Simulation summary

Crystal & Symmetry & Theory & Elastic stiffness C11 [GPa] & Elastic stiffness C12 [GPa] & Elastic stiffness C13 [GPa] & Elastic stiffness C33 [GPa] & Elastic stiffness C44 [GPa] & Elastic stiffness C14 [GPa] \\
\hline
rhombohedral Ag₃SeO₃F₃ & R3 & r²SCAN & 112 & 94.2 & 59.4 & 53.9 & 13.3 & 0.8 \\